First-principles data

Ge (Fd-3m), interstitial Cl at the 90° Shockley partial, Burgers vector 1/6⟨112⟩, line along ⟨110⟩, glide plane (111), core structure: glide set, with the single-period reconstruction, one defect per 16.1 Å of line by HSE06 on r2SCAN geometries (remark: not checked against measurements; an electronic state is unsure) → ground-state charge of the core-segregated defect with EF at the middle of the band gap -1 e, ground-state charge of the defect in bulk material away from the dislocation, EF at the middle of the band gap 1 e, +1/-1 charge-state transition energy at the dislocation core, referenced to the bulk valence band edge 0.21 eV